Calculated properties

At the RPBE level, a (001) surface slab of InTe (approx. thickness 9 Å, Cd instead of the outermost In) shows a D(E) averaged from about 0.2 eV below to about 0.2 eV above EF of 0.379 states/eV per atom. At the SevenNet-0 (machine-learned potential) level, HgZn3S2Te2 in P3m1 shows a volume per atom of 26.7 Å³/atom. According to LDA, Si3Ge3N8 in R-3m has a volume per atom of 8.9 Å³/atom. At the PBE+rVV10L level, vanadium-site Fe in AlB2-type VB2 (1 out of 8) (remark: doubtful: it includes the strain energy of another functional's geometry) shows a substitution energy of 2.26 eV. At the SevenNet-0 (machine-learned potential) level, WTa (100) in P2/m (9.4 Å thin film) shows a surface energy of 3.38 J/m^2. At the MACE-MPA-0 (machine-learned potential) level, a sheet of FePS3 in C2/m (1 layer) (remark: doubtful: it includes the strain energy of another functional's geometry) shows a formation enthalpy of -0.24 eV per atom. According to rev-vdW-DF2, a neutral S interstitial in NbPtSSe3 in P3m1 (24-atom cell, from the pure elements) (remark: doubtful: it includes the strain energy of another functional's geometry) has an E_f of 1.57 eV. According to PBE, Ga2InAs3 (11-20) in P3m1 (4.2 Å thin film) has an average nearest-neighbor distance of 2.477 Å, a geometric slab thickness excluding atomic radii of 2.866 Å and a minimum interatomic distance of 2.440 Å. At the r2SCAN level, a (110) surface slab of AgLi (approx. thickness 13 Å, Hf instead of the outermost Li) shows a D(E) averaged from about 0.2 eV below to about 0.2 eV above EF of 0.504 states/eV per atom. According to r2SCAN+rVV10, the (100) surface of Ti2CSi in Pmn21 (8.9 Å film) has a WF of 3.93 eV. At the LDA level, a nanosheet of Cd3ZnSe4 in I-42m (5-layer stack) shows an orientationally averaged effective hole mass (harmonic average) of 0.246 mₑ. According to PBEsol, CrTiHf4C2N4 in Amm2 has a theoretical density of 11.27 g cm⁻³, an average nearest-neighbor distance of 2.137 Å, a cell parameter a of 4.462 Å, a lattice parameter b of 4.461 Å, a c of 13.23 Å and a mean bond length at the Ti site for 6-fold coordination of 2.205 Å. At the PBE level, a neutral Ba monovacancy (site 1 of 2) in Hf2ZrBa3O9 in P4/mmm (30-atom supercell) (remark: doubtful: the moment doesn't fit the electron count, so bands are partly filled on this k-mesh) shows a net spin magnetisation per cell of 1.842 μ_B and a maximum local spin moment of 0.083 μ_B. At the PBE+D3 level, ZnHg2Te3 (010) in Imm2 (6.9 Å thin film) shows an ionization potential of 4.86 eV. According to WC, a nanosheet of Ga2SeS has an electron affinity χ of 3.94 eV. According to HSEsol, Pt2Pd2Se6TeS in P1 has a calculated band gap of 0.85 eV.